| compound | space group | system | theory | remark | result |
|---|---|---|---|---|---|
| 2H-WS2 | P63/mmc | Ru substituting for W, 1 in 8 | vdW-DF-C09 | doubtful: the moment doesn't fit the electron count, so bands are partly filled on this k-mesh | total spin magnetic moment of the cell 0.859 μB; maximum site-projected spin moment 0.406 μB |
| Sc-Au-Ga compound Sc6Au5Ga | #65 | (010) surface, thickness t = 14.3 Å | vdW-DF3-opt1 | - | work function Φ 3.9 eV |
| indium gallium phosphide In5Ga3P8 | #8 | - | WC | - | calculated maximum bandgap in the neighbourhood of the Fermi energy 0.542 eV; calculated HOMO-LUMO gap 0.542 eV |
| Zn2SnSe4 | P-42m | neutral Zn interstitial, 28-atom cell, from the pure elements | r2SCAN meta-GGA | - | formation energy 0.2 eV |
| calcium indium iridium germanide CaIn2Ir4Ge4 | #121 | (100) surface, thickness t = 10.3 Å | r2SCAN meta-GGA | - | surface energy per unit area 2.0 J/m² |
| PbSi8C | #8 | - | DFT (PBEsol) | - | calculated VBM–CBM gap 0.0 eV |
| Sc-Zr-Ru-Fe compound ScZrRuFe | #216 | (110) surface, thickness t = 4.5 Å | DFT (PBEsol) | - | net spin moment 0.4 μB per atom |
| La-Zn-Al compound LaZnAl | #12 | (110) surface, thickness t = 3.9 Å | DFT (PBEsol) | - | work function Φ 3.4 eV |